AgZn₂Ga₃ [No. 70] | r2SCAN | number of electrons in occupied 4p states per Ga atom 2.5 | occupied Ga 4p band center relative to the Fermi level -3.94 eV
4H-PbI2 [P63mc] | r2SCAN+rVV10 | number of electrons in occupied 6s states per Pb atom 2.0 | occupied Pb 6s band center relative to the valence band maximum -6.92 eV | number of electrons in occupied 6p states per Pb atom 1.6 | number of electrons in occupied 5p states per I atom 5.3 | occupied I 5p band center relative to the valence band maximum -1.56 eV
MnRu₅Ga₆ [No. 71] | r2SCAN | number of electrons in occupied 3d states per Mn atom 5.6 | occupied Mn 3d band center relative to the Fermi level -2.98 eV | number of electrons in occupied 4d states per Ru atom 7.5 | occupied Ru 4d band center relative to the Fermi level -2.20 eV | number of electrons in occupied 4s states per Ga atom 1.0 | occupied Ga 4s band center relative to the Fermi level -7.60 eV
YPd4Al8 [I4/mmm] | r2SCAN | number of electrons in occupied 4d states per Y atom 2.3 | occupied Y 4d band center relative to the Fermi level -2.53 eV | number of electrons in occupied 4d states per Pd atom 9.3 | occupied Pd 4d band center relative to the Fermi level -4.31 eV | number of electrons in occupied 3p states per Al atom 2.2 | occupied Al 3p band center relative to the Fermi level -3.97 eV
Pd₃Pt₂In₄ [No. 12] | r2SCAN | number of electrons in occupied 4d states per Pd atom 9.4 | occupied Pd 4d band center relative to the Fermi level -3.07 eV | number of electrons in occupied 5d states per Pt atom 9.1 | occupied Pt 5d band center relative to the Fermi level -3.42 eV | number of electrons in occupied 5s states per In atom 1.0 | occupied In 5s band center relative to the Fermi level -6.83 eV
La2CuAgAs2O2 [P-4m2] | r2SCAN | number of electrons in occupied 5d states per La atom 1.4 | occupied La 5d band center relative to the Fermi level -3.75 eV | number of electrons in occupied 4f states per La atom 0.2 | occupied La 4f band center relative to the Fermi level -2.77 eV | number of electrons in occupied 3d states per Cu atom 9.7 | occupied Cu 3d band center relative to the Fermi level -2.73 eV
Fr₂KRhF₆ [No. 225] | r2SCAN | number of electrons in occupied 3p states per K atom 6.0 | occupied K 3p band center relative to the valence band maximum -12.33 eV | number of electrons in occupied 4d states per Rh atom 7.1 | occupied Rh 4d band center relative to the valence band maximum -1.72 eV | number of electrons in occupied 2p states per F atom 5.7 | occupied F 2p band center relative to the valence band maximum -3.87 eV
InSnF5 [Immm] | r2SCAN | number of electrons in occupied 5p states per Sn atom 0.6 | occupied Sn 5p band center relative to the valence band maximum -4.64 eV | number of electrons in occupied 2p states per F atom 5.6 | occupied F 2p band center relative to the valence band maximum -3.93 eV
CuAuIn2Se4 [I-42m] | r2SCAN+rVV10 | number of electrons in occupied 5p states per In atom 1.5 | number of electrons in occupied 4p states per Se atom 4.6 | occupied Se 4p band center relative to the Fermi level -3.75 eV
La₂TiP₂N₆ [No. 166] | r2SCAN | number of electrons in occupied 5d states per La atom 1.3 | occupied La 5d band center relative to the valence band maximum -3.41 eV | number of electrons in occupied 4f states per La atom 0.2 | occupied La 4f band center relative to the valence band maximum -2.30 eV | number of electrons in occupied 3d states per Ti atom 2.2 | occupied Ti 3d band center relative to the valence band maximum -4.42 eV
AuNb₂Te₄ [No. 12] | r2SCAN+rVV10 | number of electrons in occupied 5d states per Au atom 9.7 | occupied Au 5d band center relative to the Fermi level -4.42 eV | number of electrons in occupied 4d states per Nb atom 4.4 | occupied Nb 4d band center relative to the Fermi level -2.24 eV | number of electrons in occupied 5s states per Te atom 1.8 | occupied Te 5s band center relative to the Fermi level -11.72 eV
C₂H₆N₄S [No. 2] | r2SCAN+rVV10 | number of electrons in occupied 2p states per C atom 2.0 | occupied C 2p band center relative to the valence band maximum -4.85 eV | number of electrons in occupied 1s states per H atom 0.5 | occupied H 1s band center relative to the valence band maximum -7.96 eV | number of electrons in occupied 2p states per N atom 4.0 | occupied N 2p band center relative to the valence band maximum -4.90 eV
Cs₂MnP₂O₇ [No. 62] | r2SCAN+U | number of electrons in occupied 2p states per O atom 5.1 | occupied O 2p band center relative to the valence band maximum -3.65 eV
La₃Co₇Al₂ [No. 166] | r2SCAN | number of electrons in occupied 5d states per La atom 2.6 | occupied La 5d band center relative to the Fermi level -2.42 eV | number of electrons in occupied 4f states per La atom 0.2 | occupied La 4f band center relative to the Fermi level -1.63 eV | number of electrons in occupied 3d states per Co atom 7.8 | occupied Co 3d band center relative to the Fermi level -2.11 eV
SrAg₃Al₂ [No. 62] | r2SCAN | number of electrons in occupied 4d states per Ag atom 9.8 | occupied Ag 4d band center relative to the Fermi level -5.44 eV | number of electrons in occupied 3p states per Al atom 2.8 | occupied Al 3p band center relative to the Fermi level -2.99 eV
NaGdPd2F8 [I422] | r2SCAN | number of electrons in occupied 2p states per F atom 5.6 | occupied F 2p band center relative to the valence band maximum -4.58 eV
TaV₃Ga₂C₂ [No. 156] | r2SCAN | number of electrons in occupied 4p states per Ga atom 2.3 | occupied Ga 4p band center relative to the Fermi level -3.45 eV | number of electrons in occupied 2p states per C atom 3.3 | occupied C 2p band center relative to the Fermi level -4.78 eV
Mo₄MnSiB₂ [No. 140] | r2SCAN | number of electrons in occupied 2p states per B atom 2.5 | occupied B 2p band center relative to the Fermi level -4.43 eV
BaEuPBr [R3m] | r2SCAN+rVV10 | number of electrons in occupied 5p states per Ba atom 5.9 | occupied Ba 5p band center relative to the Fermi level -14.08 eV | number of electrons in occupied 5d states per Eu atom 1.3 | number of electrons in occupied 4f states per Eu atom 6.8 | occupied Eu 4f band center relative to the Fermi level -0.15 eV | number of electrons in occupied 3p states per P atom 4.4
EuPt4Hg [F-43m] | r2SCAN | number of electrons in occupied 5d states per Eu atom 2.2 | occupied Eu 5d band center relative to the Fermi level -3.26 eV | number of electrons in occupied 4f states per Eu atom 6.7 | occupied Eu 4f band center relative to the Fermi level -0.31 eV | number of electrons in occupied 5d states per Pt atom 9.0 | occupied Pt 5d band center relative to the Fermi level -2.97 eV
ZnNi₂TeO₆ [No. 58] | r2SCAN+U | number of electrons in occupied 5p states per Te atom 1.2 | occupied Te 5p band center relative to the valence band maximum -5.88 eV | number of electrons in occupied 2p states per O atom 5.2 | occupied O 2p band center relative to the valence band maximum -3.16 eV
K₄Ba₂GeP₄ [No. 9] | r2SCAN+rVV10 | number of electrons in occupied 4p states per Ge atom 2.6 | number of electrons in occupied 3p states per P atom 4.5 | occupied P 3p band center relative to the valence band maximum -1.10 eV
double perovskite La₂MgSnO₆ | r2SCAN | number of electrons in occupied 5p states per Sn atom 0.8 | occupied Sn 5p band center relative to the valence band maximum -3.38 eV | number of electrons in occupied 2p states per O atom 5.0 | occupied O 2p band center relative to the valence band maximum -1.60 eV
ScCu₄Ga₂ [No. 166] | r2SCAN | number of electrons in occupied 4p states per Ga atom 2.8 | occupied Ga 4p band center relative to the Fermi level -3.07 eV